First-principles data

r2SCAN+rVV10 gives the C_Te defect in rhombohedral Sb2Te3 (on the 6c site with 3 Sb neighbours at a mean 3.00 Å) a Bader charge of the C atom (defect charge -2) of -1.38 e.
hybrid DFT (HSE06) gives SrAg2Ge2 [I4/mmm, No. 139] (remark: not checked against measurements) a Fermi surface area summed over both spins of 18.9 Å⁻², a mean Fermi velocity of 10.1 ×10⁵ m/s and a density of states at the Fermi level of 0.255 states/(eV atom).
r2SCAN ΔSCF on HSE06 geometries gives a Zn atom (bonded to 3 O at 1.84 to 2.00 Å; 0.5 Å into the amorphous InGaZnO4 from the interface) in a stack of bilayer of a-HfO2 on top of a-InGaZnO4 (remark: atoms' shifts narrowly missed their lab check; one small model of the interface) a core-level Zn 2p binding-energy shift (relative to the mean line inside the amorphous InGaZnO4) of -0.39 eV.
RPBE ΔSCF on r2SCAN+rVV10 geometries predicts that a C atom (bonded to 3 H and C; the lower in binding energy of 2 such; one of 3 alike) of gaseous (tert-butylimido)tris(diethylamido)niobium (Nb(NtBu)(NEt2)3) (isolated molecule) (remark: its lab check passed, but lacked some of these elements) has a core-level C 1s binding energy (from the vacuum level, calibrated to one measured line) of 289.71 eV and a core-level C 1s binding-energy shift (relative to C bonded to 4 H in gaseous CH4) of -1.13 eV.